Compound; System; Method; Remark; Result
Si(111), with one H on each top Si atom; etch step (*Si)GeH2(OH) → *SiH + GeH(OH)(g) (GeH(OH) leaving), 1.15 nm² cell; transition-state theory on HSE06-D3(BJ)//r²SCAN+rVV10 with a CCSD(T) cluster correction; r2SCAN+rVV10 missed its lab check on barriers; "log₁₀ k at 25 °C (barrier crossing, k in s⁻¹) -13.8; log₁₀ k at 250 °C (barrier crossing, k in s⁻¹) -2.3; log₁₀ k at 600 °C (barrier crossing, k in s⁻¹) 3.8"
clean Si0.5Ge0.5(001)-(2×1) strained to Si (−2.0%); reaction AsH3(g) → AsH2* + H* (dissociative adsorption) at the two atoms of one dimer (bare Ge and bare Ge), cell cross-section 2.36 nm² parallel to the surface; transition-state theory on HSE06-D3(BJ)//r²SCAN+rVV10; "r2SCAN+rVV10 missed its lab check on barriers; one random arrangement of the alloy"; "log₁₀ of the first-order rate constant for reaction from the adsorbed state, in s⁻¹, at 800 °C 8.5; log₁₀ of the first-order rate constant for reaction from the adsorbed state, in s⁻¹, at 1000 °C 9.2"